DFT-PBE predicts that In2GaAlO6 in P-6m2 (-0.5% biaxial strain in the (0001) plane) (remark: without LO-TO splitting) has a highest zone-center phonon of 691 cm-1.